Computed values

When InAl<sub>2</sub>BN<sub>4</sub> in P-42m is calculated with optB88-vdW, the calculated minimum direct energy gap is 2.038 eV.

We ran r2SCAN on KNa<sub>2</sub>Au<sub>3</sub>BiSb in R3m and found that its calculated minimum direct energy gap is 0.391 eV.

When Tl3TeCl in C2/m is calculated with PBEsol0, the calculated minimum direct energy gap is 1.613 eV.

We ran DD-r²SCANH on Cs<sub>3</sub>Bi<sub>2</sub>Br<sub>9</sub> in P-3m1 ((0001)-plane biaxial strain: -3%) and found that its calculated minimum direct energy gap is 4.373 eV. Experiment gives Cs3Bi2Br9 (P-3m1) a band gap of 2.54 eV (undoped).

When ordered Cs<sub>1.5</sub>Rb<sub>0.5</sub>LiP in Pm (under uniaxial strain of +3% in the [100] direction, other dimensions fixed) is calculated with HSEsol, the calculated minimum direct energy gap is 1.442 eV.

We ran HSE06 on Y3O4Br in P4/mmm and found that its calculated minimum direct energy gap is 3.345 eV.

When K<sub>2</sub>ZnCl<sub>4</sub> in I4/mmm is calculated with HSE06, the calculated minimum direct energy gap is 5.099 eV.

We ran HSE06 on ordered Cd<sub>0.5</sub>Hg<sub>0.25</sub>Zn<sub>0.25</sub>S<sub>0.25</sub>Te<sub>0.75</sub> in Amm2 and found that its calculated minimum direct energy gap is 0.584 eV.

We ran r2SCAN on ordered Rb<sub>0.75</sub>Na<sub>0.25</sub>I<sub>2</sub> in Cm and found that its calculated minimum direct energy gap is 1.784 eV.

When GaAl<sub>2</sub>BP<sub>4</sub> in P3m1 is calculated with HSE06, the calculated minimum direct energy gap is 1.512 eV.

When InNbO<sub>4</sub> in C2/m is calculated with HISS, the calculated minimum direct energy gap is 6.201 eV.

When HfSnS4 in I-4 is calculated with SOGGA11-X, the calculated minimum direct energy gap is 4.545 eV.